HSE06 hybrid DFT gives orthorhombic BiGaO₃ (Pcca) a HSE06 Fermi surface complexity factor for electrons of 1, a minimum eigenvalue of the electron effective mass tensor at the HSE06 level of 0.36 m_e, a m_e* (HSE06, heaviest direction) of 0.43 m_e, a minimum vertical separation between the two lowest conduction bands near the CBM (HSE06) of 1.46 eV, an assured N_v*K* for electrons (HSE06) of 1 and an assured conduction-band density of states effective mass at the HSE06 level of 0.38 m_e.
r2SCAN meta-GGA predicts that monoclinic scandium pyrogermanate (P2₁/c) has a crystal density of 4.22 g/cc, a formation energy with respect to competing phases of 79 meV atom⁻¹ and a cohesive energy per atom of 5.94 eV/atom.
r2SCAN+rVV10 predicts that triclinic As₂Te₃O₁₁ (P1̄) has a bulk modulus of 38 GPa.
r2SCAN meta-GGA predicts that NdNiIn4 (Cmcm) has an average volume per atom of 22.4 A^3/atom.
r2SCAN, against HSE06's band edges gives mercury replacing silicon in 4H-silicon carbide (P6₃mc) a donor transition level below the conduction band minimum of 2.35 eV and an acceptor level above the VBM of 1.31 eV.
r2SCAN+rVV10 gives the (011̄2) surface of trigonal GaGeSb (P3̄m1) a VBM depth below vacuum of 4.62 eV.
the study of doping limits (r2SCAN+rVV10, against HSE06's band edges) predicts that trigonal bismuth telluroiodide (P3m1) has an n-type pinning energy below the CBM of 0.33 eV and a p-type Fermi level limit above E_v of 0.28 eV.
r2SCAN meta-GGA gives InTe3 (P21/m) a magnetic moment per atom of 0.00 μB/atom.
HSE06 with spin-orbit coupling where it matters, averaged at 300 K, over all directions predicts that RuSe2 (Pa-3) has a direction-averaged hole mass from HSE06 of 2.70 m_e.
r2SCAN meta-GGA predicts that orthorhombic Y₃Ni (Pnma) has a bulk modulus of 52 GPa.
r2SCAN+rVV10 predicts that monoclinic ZnIn₂TeS₃ (Pm) has a formation enthalpy of -0.68 eV/atom.
r2SCAN+rVV10 gives tetragonal Co₃Pd₅ (P4/mmm) a formation enthalpy of 0.00 eV/atom.
r2SCAN meta-GGA predicts that tetragonal Ni₄₇Ge₁₆P (I4/mmm) has an average volume per atom of 11.1 A^3/atom.
r2SCAN+rVV10 gives the (010) surface of orthorhombic ordered GaSb₀.₂₅P₀.₇₅ (Amm2) an E_surf of 0.97 J/m2.
DD-r2SCANH gives hexagonal tricalcium silicate (P6₃mc) a theoretical bandgap energy of 5.96 eV.
r2SCAN+rVV10 gives monoclinic BaSn₂Bi (Cm) an elongation of the Wulff shape of 1.01, an equilibrium crystal shape (ECS) flatness of 1.072, a relative area of the most exposed facet family in the Wulff construction of 20 %, a weighted surface energy of the Wulff shape of 0.54 J/m2, an E_form (5 nm NP) of -0.407 eV/atom and a degree of sphericity of the equilibrium crystal habit of 0.96.
HSE06 with spin-orbit coupling where it matters, averaged at 300 K, over all directions gives tetragonal AgIn₃As₂Se₂ (P4̄m2) a direction-averaged hole mass from HSE06 of 0.60 m_e.
a search for surface states (r2SCAN) gives rhombohedral boron subphosphide (R3̄m) (remark: may differ on a face or cut of like energy) a theoretical intrusion of empty surface bands into the bulk gap of 0.49 eV, a theoretical intrusion of filled surface bands into the bulk gap of 0.75 eV and a theoretical total in-gap energy width of surface states of 1.24 eV.
HSE06 hybrid DFT predicts that orthorhombic TbO(NO₃) (Aem2) (remark: 4f levels left out) has a theoretical bandgap energy of 4.70 eV.
r2SCAN+rVV10 predicts that hexagonal Mg₉Si₅ (P6₃/m) has a formation enthalpy of -0.13 eV/atom.
DFT (PBEsol) predicts that rhombohedral Ti₃Co₄Ga (R3̄m) has an average volume per atom of 12.4 A^3/atom.
Experiment gives MnFeSiO4 (Pnma) a refractive index of 1.84 (olivine, at 589 nm, middle principal value). HSE06, on the structure from r2SCAN+U, of the electrons alone, at long wavelengths predicts that MnFeSiO4 (Pnma) has a refractive index of 1.817 and a birefringence magnitude of 0.041.
HSE06+D3 gives CuGa2AsTe2 (I-4m2) a theoretical bandgap energy of 1.11 eV.
RPBE gives the (114) surface of HfPt12Sn3 (P4/mmm) a H adsorption energy (RPBE) of -0.56 eV, a S adsorption energy (RPBE) of -1.68 eV and a RPBE adsorption energy of H relative to that of S of 1.12 eV.